First-principles data

Crystal; Space group; Case; Functional; Remark; Result
EuZn2Sn2; P4/nmm; neutral vacant tin site (Va_Sn) (5-fold site), supercell of 30 atoms; r2SCAN meta-GGA; -; "mean density of states in a window of roughly ±0.4 eV centred on EF 0.945 states/eV per atom; near-EF spin polarization 71.50 %; total magnetic moment per cell 41.85 μ_B; largest on-site spin moment 6.948 μ_B"
Mo4Cr3; Cmmm; lead substitutional on molybdenum (Pb_Mo) (14-fold site), substituted fraction x = 1/16; r²SCAN+SOC; -; mean density of states in a window of roughly ±0.4 eV centred on EF 0.865 states/eV per atom
LaRuPdSi2; I-4m2; zirconium substitutional on lanthanum (Zr_La), substituted fraction x = 1/9; rev-vdW-DF2; -; mean density of states in a window of roughly ±0.4 eV centred on EF 0.540 states/eV per atom
Ta2WSe2Te4; P3m1; arsenic substitutional on selenium (As_Se) (site 1 of 2), substituted fraction x = 1/8; HSEsol; doubtful: the cells may differ in a second way, such as a distortion that only some of them made, so their differences needn't come from the stated change; mean density of states in a window of roughly ±0.4 eV centred on EF 0.423 states/eV per atom
SrAuBi; F-43m; neutral Au vacancy, 24-atom cell; r2SCAN meta-GGA; -; mean density of states in a window of roughly ±0.4 eV centred on EF 0.193 states/eV per atom
1T-niobium disulfide; -; bismuth substitutional on sulfur (Bi_S), substituted fraction x = 1/18; HSE06+D3(BJ); -; mean density of states in a window of roughly ±0.4 eV centred on EF 0.357 states/eV per atom
ZrCu2Ga; Fm-3m; -; r²SCAN+D3(BJ)-ATM; -; mean density of states in a window of roughly ±0.4 eV centred on EF 0.282 states/eV per atom
AuAg5Zn6; P-1; neutral vacant zinc site (Va_Zn) (12-fold site), supercell of 24 atoms; r2SCAN meta-GGA; doubtful: the k-mesh, or the interpolation on it, may be too coarse; mean density of states in a window of roughly ±0.4 eV centred on EF 0.258 states/eV per atom
Ca2NiC2; P-3m1; -; r²SCAN+rVV10; -; mean density of states in a window of roughly ±0.4 eV centred on EF 0.468 states/eV per atom
BaAuZn2Ga; I4mm; -; WC; -; mean density of states in a window of roughly ±0.4 eV centred on EF 0.500 states/eV per atom
Fe7Co; I4/mmm; neutral vacant cobalt site (Va_Co), supercell of 32 atoms; r²SCAN+rVV10; -; "mean density of states in a window of roughly ±0.4 eV centred on EF 0.660 states/eV per atom; near-EF spin polarization -57.60 %; total magnetic moment per cell 80.09 μ_B; largest on-site spin moment 2.888 μ_B"
HfZrPd2Cu2Al2; P-4m2; silicon substitutional on aluminum (Si_Al) (site 1 of 2), substituted fraction x = 1/8; r2SCAN meta-GGA; -; mean density of states in a window of roughly ±0.4 eV centred on EF 0.337 states/eV per atom
SrCa7; Fm-3m; zirconium substitutional on strontium (Zr_Sr), substituted fraction x = 1/4; rev-vdW-DF2; -; mean density of states in a window of roughly ±0.4 eV centred on EF 1.323 states/eV per atom
Zr2Si; I4/mcm; Ni substituting for Zr, 1 in 16; OFR2; -; mean density of states in a window of roughly ±0.4 eV centred on EF 0.680 states/eV per atom
Ru2Cl5I; Amm2; Sn substituting for Ru, 1 in 8; DFT (PBEsol); -; mean density of states in a window of roughly ±0.4 eV centred on EF 0.634 states/eV per atom
Pd3InSn2; C2/m; gallium substitutional on indium (Ga_In), substituted fraction x = 1/6; HSE06 hybrid DFT; -; mean density of states in a window of roughly ±0.4 eV centred on EF 0.368 states/eV per atom
TaSn3S8; C2/m; -; DFT-LDA; -; mean density of states in a window of roughly ±0.4 eV centred on EF 0.182 states/eV per atom
Ni2AuSn4; R-3m; palladium substitutional on gold (Pd_Au), substituted fraction x = 1/4; DFT-LDA; -; mean density of states in a window of roughly ±0.4 eV centred on EF 0.376 states/eV per atom
silicon monotelluride; P-3m1; iodine substitutional on tellurium (I_Te) (site 3 of 3), substituted fraction x = 1/24; r2SCAN meta-GGA; -; mean density of states in a window of roughly ±0.4 eV centred on EF 0.173 states/eV per atom
MgTiTa; P4/nmm; scandium substitutional on tantalum (Sc_Ta), substituted fraction x = 1/8; r²SCAN+SOC; -; mean density of states in a window of roughly ±0.4 eV centred on EF 0.961 states/eV per atom
Ti2VC2; C2/m; -; SG4; -; mean density of states in a window of roughly ±0.4 eV centred on EF 0.567 states/eV per atom
Sc3Si5; P31m; neutral Sc interstitial, 24-atom cell; r²SCAN+D3(BJ); doubtful: the average over energy may be far from the value at the Fermi level itself, and can even change the other way; mean density of states in a window of roughly ±0.4 eV centred on EF 0.399 states/eV per atom
MoMn2B4; Immm; neutral B vacancy (3-fold site), 35-atom cell; DFT (PBEsol); -; "mean density of states in a window of roughly ±0.4 eV centred on EF 0.433 states/eV per atom; near-EF spin polarization -7.35 %; total magnetic moment per cell 18.3 μ_B; largest on-site spin moment 1.904 μ_B"
delta-Pd2Al3; P-3m1; Pb substituting for Pd, 5.56% Pb; r2SCAN meta-GGA; -; mean density of states in a window of roughly ±0.4 eV centred on EF 0.202 states/eV per atom
Au5Ag; P4/mmm; -; optPBE-vdW; -; mean density of states in a window of roughly ±0.4 eV centred on EF 0.301 states/eV per atom
Nb5Si3; P63/mcm; Mn substituting for Nb (8-fold site), 1 in 20; MS-PBEl; -; "mean density of states in a window of roughly ±0.4 eV centred on EF 0.700 states/eV per atom; near-EF spin polarization 2.55 %; total magnetic moment per cell 2.021 μ_B; largest on-site spin moment 2.615 μ_B"
Rb2Sc2Bi2Se; I4/mmm; neutral Se vacancy, 35-atom cell; HSE06 hybrid DFT; -; mean density of states in a window of roughly ±0.4 eV centred on EF 0.217 states/eV per atom
Ca2Au3Ga4Al; C222; indium substitutional on gallium (In_Ga) (site 2 of 3), substituted fraction x = 1/12; r2SCAN meta-GGA; -; mean density of states in a window of roughly ±0.4 eV centred on EF 0.387 states/eV per atom
MoNi5; F-43m; -; HSE06 hybrid DFT; -; "mean density of states in a window of roughly ±0.4 eV centred on EF 0.627 states/eV per atom; polycrystalline shear modulus in the Voigt-Reuss-Hill approximation 72.67 GPa; E_VRH 198.4 GPa; elastic modulus C11 342.8 GPa; elastic modulus C12 195.8 GPa; elastic modulus C44 72.11 GPa"
Pt5S5Se4Te; P3m1; neutral S-on-Pt antisite (site 1 of 5), 45-atom cell; GFN1-xTB (tight binding); -; mean density of states in a window of roughly ±0.4 eV centred on EF 0.256 states/eV per atom
Ta5W6Mo; Immm; -; r2SCAN meta-GGA; -; mean density of states in a window of roughly ±0.4 eV centred on EF 0.594 states/eV per atom
TaWSe2Te2; P3m1; -; r²SCAN+rVV10; -; mean density of states in a window of roughly ±0.4 eV centred on EF 0.391 states/eV per atom